Simulation summary

bare NiSi(010), in the setting Pnma, whose b is the shortest axis, surface Si atom (bonded to 4 Ni and Si, and to N of the adsorbate; 0.1 Å above the adsorbate-free surface's top heavy atom; one of 2 alike) beside intact adsorbed Zr(NMe2)4, coverage 0.44 per nm² by r2SCAN+rVV10 (remark: the thin slab distorts; the surface is metastable, as it has a lower form; partly dissociated, with a bond stretched by over 18%) -> shortest bond length Si-Ni 2.27 Å, longest bond length Si-Ni 2.41 Å, bond length Si-Si 2.47 Å, bond length Si-N (to the adsorbate) 1.85 Å